{"formula": "HfSi₂O₆", "sg": "C2/c", "xc": "DFT-r2SCAN", "formation enthalpy [eV per atom]": -3.3}
{"formula": "CaZrN₂", "sg": "R3̄m", "xc": "r²SCAN+rVV10", "formation enthalpy [eV per atom]": -1.8}